Calculated properties

We ran PBEsol ΔSCF on r2SCAN+rVV10 geometries on an N atom (bonded to C and N, and to Ti of the surface) of intact adsorbed 1,2,4-triazole on hydroxylated (001) surface of anatase TiO₂ with 4.7 terminal OH groups per nm² (θ = 0.78 nm⁻²) (remark: the real surface's full reconstruction is left out) and found that its binding energy E_b of the nitrogen 1s level with respect to the vacuum level of the surface without adsorbates (calibrated to one measured line) is 405.80 eV.